According to RPBE on rescaled r²SCAN geometries, the C_i–F_Cu defect pair in copper [#225] (supercell of 108 sites, pair distance 3.57 Å, 1 shared host neighbour, C with 6 neighbouring Cu) (remark: not checked against measurements) has a binding energy of the complex (positive if association is favoured) of 0.025 eV.